{"formula": "Sc2ZnGeN4", "sg": "#82", "xc": "MACE-MPA-0 (machine-learned potential)", "K0 [GPa]": 126}
{"formula": "AlGa4NPAs3", "sg": "#8", "xc": "DFT (PBEsol)", "enthalpy of formation [eV/atom]": -0.29}
{"formula": "Hf3Ru2Ni", "sg": "#123", "case": "at the lattice parameters of Hf3Ru2Ir", "xc": "DFT (r2SCAN)", "ρλ figure of merit for c-axis transport [10⁻¹⁶ Ω m²]": 9.055}
{"formula": "Bi3S3O2", "sg": "#139", "xc": "MACE-MPA-0+D3(BJ) (machine-learned potential)", "softest optical mode frequency at q = 0 (negative if unstable) [cm⁻¹]": 14.15}
{"formula": "Hf2GaAl3", "sg": "#166", "xc": "PET-MAD-S 1.6 (machine-learned potential)", "K0 [GPa]": 119}
{"formula": "HfZrMg10", "sg": "#12", "xc": "MACE-MPA-0 (machine-learned potential)", "enthalpy of formation [eV/atom]": 0.08}
{"formula": "Sn3SSe5", "sg": "R3", "case": "+2.4% shear strain between [1-100] and [11-20]", "xc": "rVV10", "remark": "without LO-TO splitting", "highest optical phonon frequency at Γ [cm⁻¹]": 261}
{"formula": "TiTeSe2S2", "sg": "#2", "case": "(100)-plane biaxial strain: +3.6%", "xc": "HSE03", "calculated smallest direct gap [eV]": 0.623}